Crystal & System & Method & Remark & Result \\
\hline
hydrogenated amorphous silicon carbide (a-SiC:H, 42 at.% H, Si$_{40}$C$_{44}$H$_{60}$ cell) & one NH3 molecule, most stable site in a single supercell, center 2.15 Å from the nearest unperturbed host atom, shortest guest–host distance d(H–H) = 1.98 Å, static & r2SCAN+rVV10 & the glass is a bond-switching model & QTAIM charge of the molecule 0.00 e; maximum bond length in the molecule 1.019 Å; largest shift in position of a host atom 0.20 Å; E$_{strain}$ (glass) 0.09 eV \\
amorphous phase of ZrO$_2$ & one H2 molecule, at rest in the lowest-energy site of one cell, centered 2.37 Å from the nearest atom of the pristine glass, shortest contact H–O 2.31 Å & r2SCAN+rVV10 & a learned potential made the glass; for the intact gas, which may also react with the glass & QTAIM charge of the molecule -0.01 e; internuclear distance of the molecule's bond 0.754 Å; largest shift in position of a host atom 0.14 Å; E$_{strain}$ (glass) 0.05 eV \\